Formula	Symmetry	Theory	Shear modulus [GPa]	Young's modulus [GPa]	Poisson ratio	Density [g/cm³]	Hydrostatic bulk modulus [GPa]	Universal anisotropy index	experiment
Hf2CrFe3	R-3m	r²SCAN	78.4	199	0.27	11	144	0.13	-
Rb1 S4 Sn1	P21/c, monoclinic	r²SCAN+rVV10	11.9	30.4	0.28	3.29	20.1	1.7	density = 3.29 g/cm³ (α, monoclinic, calculated from X-ray cell)
zero-dimensional perovskite Cs4SnBr6	-	r²SCAN+rVV10	8.0	20.3	0.27	4.11	14.4	0.21	-
CaCu5-type ThFe5	-	r²SCAN	58.3	152	0.30	9.27	127	0.31	-
Mo2 Nb2 V1	R-3m, rhombohedral	r²SCAN	71.9	194	0.35	8.90	213	0.90	-
Al8 B1 C5	R-3m, rhombohedral	r²SCAN	87.9	223	0.27	2.88	159	0.45	-
Ge1 Mn1 Zr1	Pnma, orthorhombic	r²SCAN	85.5	207	0.21	7.10	121	0.22	-
P1 Rh1 S1	P213, cubic	r²SCAN	116	284	0.23	6.07	173	0.35	P1 Rh1 S1 (pyrite type): density = 6.14 g/cm³ (298 K, X-ray density)